Calculated properties

DFT (PBEsol) predicts that zinc monoxide has a formation energy of -1.5 eV atom⁻¹. As measured, it has a formation enthalpy of -348.28 kJ/mol, or -1.8048 eV/atom (zincite, 298 K).